Ca5Pt2 (space group P-1, triclinic), Sc_{Ca} defect (10-fold site), sublattice concentration 1/20 | GGA-PBEsol | ΔE_sub: 0.2 eV
SrZnO2 (space group P3121), N substituting for O, 1 in 18 | SevenNet-0 (machine-learned potential) | ΔE_sub: 4.5 eV